Computed values

DFT-r2SCAN gives a (101̄4) slab of rhombohedral Al₈C₃N₄ (space group R3̄m) (top layer AlN, then Al₂C) a tensile surface stress averaged over directions of 3.1 N/m. DFT-r2SCAN gives a (111) slab of cubic TiW₃ (space group Fm3̄m) (top layer half a plane of Ti, then W) a tensile surface stress averaged over directions of 2.0 N/m. DFT-r2SCAN predicts that the (01-12) surface of MgZn3 (space group R-3m) (ending in 3 Zn over Mg) has a tensile surface stress averaged over directions of 2.1 N/m. DFT-r2SCAN gives a (101) slab of tetragonal Mn₃Co₄Ge (space group I4/mmm) (top layer half a plane of Ge, then Co) a tensile surface stress averaged over directions of -0.5 N/m. DFT-r2SCAN gives the (10-11) surface of Fe6Si (space group R-3m) (ending in half a plane of Si over Fe) a tensile surface stress averaged over directions of 1.4 N/m. r²SCAN+rVV10 predicts that a (101̄4) slab of Bi2Te3-type In₂Te₃ (top layer In, then Te) has a tensile surface stress averaged over directions of -0.4 N/m. DFT-r2SCAN predicts that a (010) slab of orthorhombic EuNi₂P₄ (space group Fddd) (top layer 2 P, then EuNi₂) has a tensile surface stress averaged over directions of 0.5 N/m. r²SCAN+rVV10 predicts that a (101) slab of orthorhombic SrSn₂Se₃ (space group Immm) (top layer SnSe, then SrSe) has a tensile surface stress averaged over directions of 0.0 N/m. DFT-r2SCAN predicts that a (001) slab of L10 VPt (top layer half a plane of Pt, then V) has a tensile surface stress averaged over directions of 1.4 N/m. DFT-r2SCAN gives a (110) slab of monoclinic La₅Pt₂ (space group C2/c) (top layer La, then LaPt) a tensile surface stress averaged over directions of 0.9 N/m. DFT-r2SCAN predicts that the (001) surface of HoBi2O4Br (space group P4/mmm) (ending in half a plane of Br over Bi) (remark: 4f levels left out) has a tensile surface stress averaged over directions of 0.3 N/m. DFT-r2SCAN gives a (120) slab of wurtz-stannite Cu₂MgSiS₄ (top layer CuS, then Mg, S and S) a tensile surface stress averaged over directions of 0.0 N/m.